DFT results

r²SCAN predicts that Cs2CaF4 (I4/mmm) has a clamped-ion dielectric permittivity ε(∞) of 2.26.

r²SCAN predicts that BaAuPb3 (P4/nmm) has an enthalpy of formation of -0.5 eV per atom.

r²SCAN predicts that Ca7GeN6 (Pbcn) has a magnetic moment per atom of 0.0 Bohr magnetons per atom.

r²SCAN with the coupling to phonons predicts that DyPt2Be3 (P6/mmm) has a γ (r2SCAN) of 6.95 mJ/(mol K²).

r²SCAN+rVV10 predicts that KCaF3 (Pm-3m) has an atomic volume of 17 A^3/atom.

PBEsol predicts that Nb12AlGe2Sb (Fm-3) has a shear modulus of elasticity of 60 GPa and a Young modulus of 162 GPa.

r²SCAN, of the electrons alone, at long wavelengths gives Sr3Zn3As4 (I-43d) a double refraction of 0.000 and a refraction index of 3.860.

r²SCAN gives CsCo2NbSe6 (C2) an enthalpy of formation of -0.7 eV per atom.

the Bethe-Salpeter equation (on r²SCAN's bands) predicts that CsMgF3 (Pm-3m) has a lowest singlet exciton binding energy from the Bethe–Salpeter equation of 1.158 eV, a splitting between the lowest singlet and the lowest bright exciton of 0.000 meV, a splitting between the lowest singlet and the first non-dark singlet of 0.000 meV, a total oscillator strength of the lowest bright exciton of 15.44 per nm³, an oscillator strength f of the lowest-energy bright exciton, maximized over light polarization of 15.4 per nm³ and an energy of the lowest singlet exciton relative to the lowest triplet of 251.1 meV.

LDA gives HfNiBi (F-43m) a magnetic moment per atom of 0.0 Bohr magnetons per atom.

r²SCAN+rVV10 predicts that SrIrH7 (P21212) has a magnetic moment per atom of 0.0 Bohr magnetons per atom.

r²SCAN+rVV10 predicts that LiBi2InTe4 (R-3m) has a minimum optical vibrational frequency of 31 cm⁻¹ and an ω_max(Γ) with LO–TO splitting of 244 cm⁻¹.

r²SCAN predicts that zinc-blende GaN (F-43m) has a magnetic moment per atom of 0.0 Bohr magnetons per atom.

r²SCAN+rVV10 gives GaAsCl (P-3m1) an energy above the convex hull of competing phases of 55 meV/atom.

r²SCAN predicts that KCdBS3 (P1) has a theoretical density of 3.07 g/cc, an energy above the convex hull of competing phases of 103 meV/atom and an energy of cohesion of 3.68 eV per atom.

r²SCAN+rVV10 predicts that Ra4PtSe3 (P4/mmm) has a minimum optical vibrational frequency of 27 cm⁻¹ and an ω_max(Γ) with LO–TO splitting of 151 cm⁻¹.